Task: estimate the r2SCAN meta-GGA result for an In atom (neighbours O at 2.05, 2.09, 2.13 and 2.26 Å; nearest metal Ga at 3.19 Å; 2.76 Å from the defect) at an O vacancy (charge +2; the missing O was bonded to 1 In and 2 Ga; nearest metals Ga at 2.4 Å, Zn at 2.7 Å, Ga at 2.7 Å, In at 2.8 Å and Zn at 2.8 Å) in non-crystalline InGaZnO₄ formed by cooling at 3 kelvin per picosecond (remark: such values missed their lab check, which had only other elements; a learned potential made the glass; the sign means little, as η is near 1).
Answer: quadrupole coupling constant C_Q of ¹¹⁵In 277 MHz and asymmetry η_Q of the quadrupole coupling tensor 0.98